Computed values

Formula; Symmetry; System; Theory; Result; lab value
hexagonal CaCu2Ga3; P6/mmm, No. 191; -; DFT-r2SCAN; "a-axis length 5.316 angstrom; lattice parameter c 4.052 angstrom"; -
tetragonal indium(III) sulfide (In2S3); I4_1md, No. 109; -; DFT-r2SCAN; "a-axis length 7.290 angstrom; lattice parameter c 11.58 angstrom"; -
Ga2S2Te; I41md; Ti substituting for Ga, 1 in 12; DFT-HSE06; "a-axis length 7.193 angstrom; lattice parameter c 10.33 angstrom; mean distance between the dopant and its 4 nearest neighbours 2.454 angstrom; volume change per atom 1.369 %"; -
ZnIn2S4; P63mc; -; r2SCAN+D3(BJ); "a-axis length 3.873 angstrom; lattice parameter c 24.44 angstrom; density 4.428 g/cm³; mean nearest-neighbour distance 2.436 angstrom; avg. interlayer spacing 12.22 angstrom"; "a = 3.85, c = 24.68 Å (polytype IIb, 300 K); ZnIn2S4 ((III)a layered polytype, R3m): density = 4.42 g/cm³"
monoclinic Hf2Ta3Nb3C8; C2/m, No. 12; N_C (next to 1 Hf, 2 Nb and 3 Ta), with 12.5% nitrogen; DFT-r2SCAN; "a-axis length 11.02 angstrom; cell length b 6.376 angstrom; lattice parameter c 6.383 angstrom; mean distance between the dopant and its 6 nearest neighbours 2.305 angstrom; volume change per atom -0.345 %"; -
NbWMo2Co12; Imm2; -; DFT-r2SCAN; "a-axis length 5.073 angstrom; cell length b 8.189 angstrom; lattice parameter c 8.787 angstrom"; -
tetragonal Co3Ag2Cu2; I4mm, No. 107; -; DFT-PBEsol; "a-axis length 2.639 angstrom; lattice parameter c 25.22 angstrom; density 9.823 g/cm³; mean nearest-neighbour distance 2.488 angstrom; shortest interatomic distance 2.348 angstrom"; -
MnP-type tungsten phosphide; Pnma, No. 62; B_P, on 1 of 16 sublattice sites; DFT-r2SCAN; "a-axis length 5.687 angstrom; cell length b 3.257 angstrom; lattice parameter c 6.207 angstrom; mean distance between the dopant and its 8 nearest neighbours 2.512 angstrom; volume change per atom -1.143 %"; -